Task: estimate the r2SCAN+SOC result for KLuTe₂ (space group P6₃/mmc).
Answer: calculated bandgap 1.42 eV

Task: estimate the PBEsol+SOC result for Heusler NbCo₂Al (space group Fm3̄m) (under 8 GPa pressure).
Answer: calculated bandgap 0.00 eV

Q: What does HSE06 give for Sc₃InAlN₅ (space group R3m)?
A: The calculated bandgap is 1.99 eV.

Q: What does HSEsol give for Ru2CoNi2Al3 (space group R3m) (+1% uniaxial strain along [1-100])?
A: The calculated bandgap is 0.00 eV.